DFT results

La4Se7S in P1 by r2SCAN+rVV10 => principal component of the electric field gradient at the sulfur site -2.78 ×10²¹ V/m², ηQ(S) 0.71, modulus of the sulfur nuclear quadrupole coupling e²Qq/h 4.66 MHz, position of the highest-frequency peak in the sulfur NQR spectrum 2.52 MHz
GdTbO2S in P3m1 by DFT-r2SCAN => density of states effective mass for electrons 1.3 m0, effective density of states in the conduction band at 300 K 3.9e+19 per cm³, CB1–CB2 separation within the CBM spin channel 0.17 eV, effective mass (holes) 1.2 m0, hole density-of-states effective mass 2.9 m0, valence band effective density of states Nv at 300 K 1.2e+20 per cm³
YRuIn₂ in Cmcm, #63 by DFT-r2SCAN => Y 4d partial density of states at the Fermi level per eV per Y atom 0.35, Ru 4d partial density of states at the Fermi level per eV per Ru atom 0.66, In 5s partial density of states at the Fermi level per eV per In atom 0.046, In 5p partial density of states at the Fermi level per eV per In atom 0.28
Sr₂Ge₂Bi in Cmmm, #65 by r2SCAN+rVV10 => average Bader volume of Sr 20.4 Å3, average Bader volume of Ge 28.7 Å3, average Bader volume of Bi 44.2 Å3
Y₂PI₂ in P3̄m1, #164 by r2SCAN+rVV10 => Y 4d PDOS per atom integrated over occupied states 2.1, P 3p PDOS per atom integrated over occupied states 4.0, mean energy of the filled phosphorus 3p states measured from the Fermi level -3.37 eV, I 5p PDOS per atom integrated over occupied states 5.3, mean energy of the filled iodine 5p states measured from the Fermi level -4.21 eV
GaPaTe in I4/mmm, #139 by r2SCAN+rVV10 => closest Ga–Ga contact distance 2.95 angstrom, NN Ga–Pa separation 2.99 angstrom, NN Pa–Te separation 3.10 angstrom
C₁₂H₁₀CoN₆O₆ in P2₁/c, #14 by r2SCAN+rVV10 => E_f -0.35 eV/atom
Y₅Fe₂Cu in I4/mcm, #140 by DFT-r2SCAN => magnetic moment per atom 0.24 μ_B/atom